First-principles data

compound & case & theory & remark & result \\
\hline
clean Ru(0001) surface & tricarbonyl(trimethylenemethane)ruthenium adsorbed on a full inhibitor layer of FC6H4NH2 (bound by FC6H4NH2 → C6H5NF* + ½ H2; 2.5 per nm²), less one molecule per cell,, 1.57 nm² supercell, gas pressure 10 Pa & transition-state theory on optB88-vdW//r2SCAN+rVV10 & not checked against measurements; it binds more strongly between the inhibitors; with estimated vibrations & log10 of the equilibrium fractional coverage by the intact molecule at 250 °C, ignoring reactions -11.3 \\
amorphous Si3N4 with 4.3 NH2 and 4.3 NH per nm² & HfCl4 adsorbed on a full inhibitor layer of octylphosphonic acid (bound by OctPO3H2 + NH2* → PC8H18O3* + NH3; 4.3 per nm²), 1.16 nm² cell, gas at 10 Pa & transition-state theory on r2SCAN+rVV10 & not checked against measurements; one patch of a glass that a learned potential made; the slab has a lower form; with estimated vibrations & log10 of the equilibrium fractional coverage by the intact molecule at 250 °C, ignoring reactions -9.3 \\
amorphous MoO$_3$ with an OH density of 4.1 nm⁻², as a model of native Mo oxide & HfCl4 adsorbed on a full inhibitor layer of ethanol (bound by EtOH + OH* → C2H5O* + H2O; 3.4 per nm²), less one molecule per cell,, 1.46 nm² supercell, gas pressure 10 Pa & transition-state theory on optB88-vdW//r2SCAN+rVV10 & not checked against measurements; one patch of a glass that a learned potential made; with estimated vibrations & log10 of the equilibrium fractional coverage by the intact molecule at 250 °C, ignoring reactions 0.0 \\
clean Cu(111) surface & H2 adsorbed on a full inhibitor layer of 1,3-dimethylimidazol-2-ylidene (bound by IMe → C5H7N2* + ½ H2; 3.4 per nm²), 1.48 nm² supercell, gas pressure 10 Pa & transition-state theory on r2SCAN+rVV10 & this method missed its lab check on layers' densities and losses & log10 of the equilibrium fractional coverage by the intact molecule at 250 °C, ignoring reactions -7.4 \\
amorphous TiO2 with 4.1 OH per nm² & HfCl4 adsorbed on a full inhibitor layer of trimethoxy(propyl)silane (bound by Si(nPr)(OMe)3 + H* → SiC5H13O2* + CH4O; 2.0 per nm²), 1.46 nm² cell, gas at 10 Pa & transition-state theory on rev-vdW-DF2//r2SCAN+rVV10 & not checked against measurements; it binds more strongly between the inhibitors; one patch of a glass that a learned potential made; with estimated vibrations & log10 of the equilibrium fractional coverage by the intact molecule at 250 °C, ignoring reactions -2.0 \\
dried non-crystalline SiO$_2$ featuring exposed, strained Si sites and free OH groups at an areal density of 1.4 nm⁻² & methoxo(methyl)bis(methylcyclopentadienyl)hafnium adsorbed, 1.45 nm² supercell, gas pressure 10 Pa & transition-state theory on r2SCAN+rVV10 & not checked against measurements; one patch of a glass that a learned potential made; the slab has a lower form & log10 of the equilibrium fractional coverage by the intact molecule at 250 °C, ignoring reactions 0.0 \\
bare a-HfO$_2$ & tetrakis(dimethylamido)hafnium adsorbed on a full inhibitor layer of (dimethylamino)trimethylsilane (bound by SiMe3(NMe2) → SiC3H9* + C2H6N*; 0.8 per nm²), 1.19 nm² supercell, gas pressure 10 Pa & transition-state theory on r2SCAN+rVV10 & not checked against measurements; one patch of a glass that a learned potential made; with estimated vibrations & log10 of the equilibrium fractional coverage by the intact molecule at 250 °C, ignoring reactions -2.6 \\
bare W(110) & MoF6 adsorbed on a full inhibitor layer of butylphosphonic acid (bound by BuPO3H2 → PC4H10O3* + ½ H2; 5.4 per nm²), less one molecule per cell,, 1.48 nm² cell, gas at 10 Pa & transition-state theory on optB88-vdW//r2SCAN+rVV10 & not checked against measurements; the reference layer relaxed to a lower form; with estimated vibrations & log10 of the equilibrium fractional coverage by the intact molecule at 400 °C, ignoring reactions 0.0 \\
Ge(100) (2×1) reconstructed surface with every dimer atom capped by one H & bis(ethylcyclopentadienyl)ruthenium adsorbed, 1.28 nm² supercell, gas pressure 10 Pa & transition-state theory on ωB97M-V//r2SCAN+rVV10 & not checked against measurements & log10 of the equilibrium fractional coverage by the intact molecule at 250 °C, ignoring reactions -6.4 \\
Mo(110), with half a layer of O in threefold hollows (2×1) & MoCl5 adsorbed on a full inhibitor layer of butanethiol (bound by BuSH → C4H9S* + ½ H2; 5.0 per nm²), 1.82 nm² cell, gas at 10 Pa & transition-state theory on rev-vdW-DF2//r2SCAN+rVV10 & not checked against measurements; each molecule is taken to wait as the bound ion; the adsorbed precursor is ionized, so this holds only at about one per cell; with estimated vibrations & log10 of the equilibrium fractional coverage by the intact molecule at 400 °C, ignoring reactions -4.0 \\
bare TiN(100) surface & tricarbonyl(trimethylenemethane)ruthenium adsorbed on a full inhibitor layer of butylsilane (bound by SiH3(nBu) → SiC4H11* + ½ H2; 5.6 per nm²), 1.78 nm² supercell, gas pressure 10 Pa & transition-state theory on r2SCAN+rVV10 & not checked against measurements; its electronic state is in doubt; with estimated vibrations & log10 of the equilibrium fractional coverage by the intact molecule at 250 °C, ignoring reactions -11.6 \\
amorphous RuO$_2$ film on Ru(0001) bearing 3.8 OH/nm² (model of the native oxide on Ru) & isopropoxodimethylaluminium adsorbed, 1.57 nm² supercell, gas pressure 10 Pa & transition-state theory on rev-vdW-DF2//r2SCAN+rVV10 & not checked against measurements; a lower, reacted state exists; its electronic state is in doubt; one patch of a glass that a learned potential made; the adsorbed molecule has a nearly broken bond; the reference surface relaxed to a lower form & log10 of the equilibrium fractional coverage by the intact molecule at 250 °C, ignoring reactions 0.0 \\
amorphous WO3 with 4.1 OH per nm² (a model of tungsten's native oxide), carrying the product of MoO2(acac)2 → MoO2(acac)* + acac* & H2 adsorbed, 1.46 nm² supercell, gas pressure 10 Pa & transition-state theory on HSE06-D3(BJ)//r2SCAN+rVV10 & not checked against measurements; one patch of a glass that a learned potential made; the precursor's own reaction is doubtful & log10 of the equilibrium fractional coverage by the intact molecule at 250 °C, ignoring reactions -7.4 \\
bare a-Al$_2$O$_3$ & HfCl4 adsorbed on a full inhibitor layer of aniline (bound by aniline → C6H6N* + H*; 2.7 per nm²), 1.11 nm² supercell, gas pressure 10 Pa & transition-state theory on rev-vdW-DF2//r2SCAN+rVV10 & not checked against measurements; one patch of a glass that a learned potential made; with estimated vibrations & log10 of the equilibrium fractional coverage by the intact molecule at 250 °C, ignoring reactions -5.1 \\
amorphous Ta$_2$O$_5$ with 4.7 OH/nm² & H2O adsorbed on a full inhibitor layer of ethanol (bound by EtOH + OH* → C2H5O* + H2O; 4.7 per nm²), 1.27 nm² supercell, gas pressure 10 Pa & transition-state theory on rev-vdW-DF2//r2SCAN+rVV10 & r2SCAN+rVV10 missed its lab check on layers' densities and losses; one patch of a glass that a learned potential made; the slab has a lower form & log10 of the equilibrium fractional coverage by the intact molecule at 250 °C, ignoring reactions -7.0 \\
Cu$_2$O(100) (5.6 bridging OH/nm², a model of copper's native oxide) after O-H* + MoOF$_4$ → O-MoOF$_3$* + HF, with its product in place & H2 adsorbed, 1.43 nm² supercell, gas pressure 10 Pa & transition-state theory on optB88-vdW//r2SCAN+rVV10 & not checked against measurements; the precursor's own reaction is doubtful & log10 of the equilibrium fractional coverage by the intact molecule at 250 °C, ignoring reactions -7.4 \\
AlN(0001), with NH2 on three in four of the top Al atoms and NH3 on the rest, carrying the product of Ru(chd)(CO)3 → Ru(chd)(CO)2* + CO & H2 adsorbed, 1.00 nm² cell, gas at 10 Pa & transition-state theory on optB88-vdW//r2SCAN+rVV10 & not checked against measurements; the polar slab has an unscreened field & log10 of the equilibrium fractional coverage by the intact molecule at 250 °C, ignoring reactions -7.8 \\
Si(100)-(2×1):NH$_2$,H (one pair per dimer, NH$_2$ confined to one side of the dimer row) & HfCl4 adsorbed, 1.18 nm² supercell, gas pressure 10 Pa & transition-state theory on optB88-vdW//r2SCAN+rVV10 & not checked against measurements & log10 of the equilibrium fractional coverage by the intact molecule at 250 °C, ignoring reactions 0.0 \\
wurtzite-structure (B4) CoO(0001) with 5.7 bridging OH per nm², standing in for the native oxide of cobalt & bis(ethylcyclopentadienyl)ruthenium adsorbed on a full inhibitor layer of 3-hexyne (bound by hexyne + H* → C6H11*; 2.8 per nm²), less one molecule per cell,, 1.40 nm² supercell, gas pressure 10 Pa & transition-state theory on optB88-vdW//r2SCAN+rVV10 & not checked against measurements; this method nearly closes the oxide's gap; with estimated vibrations & log10 of the equilibrium fractional coverage by the intact molecule at 250 °C, ignoring reactions -4.0 \\